According to DFT (r2SCAN), ZnCeSbN (P4/nmm, No. 129) has an ab-plane hole mass of 0.42 mₑ and a hole effective mass along c of 1.2 mₑ.